Calculations on ZrW<sub>6</sub>Mo (P4/mmm) with DFT (r2SCAN) yield a formation energy per atom of 0.03 eV per atom.
Calculations on PtSi<sub>2</sub> (Cmce) with DFT (r2SCAN) yield a formation energy per atom of -0.33 eV per atom.
With DFT (r2SCAN), we obtain for ScCu<sub>4</sub>ZnAl<sub>2</sub> (R-3m) a formation energy per atom of -0.24 eV per atom.
Calculations on K2PrZr(PO4)3 (P213) with DFT (r2SCAN) yield a formation energy per atom of -2.93 eV per atom.